DFT results

| formula | space group | theory | remark | frequency of the strongest infrared line in HSE06 [cm⁻¹] |
|---|---|---|---|---|
| rhombohedral ScYO3 | R-3 | HSE06+D3 | with a line 97% as strong at 405 cm⁻¹ | 320 |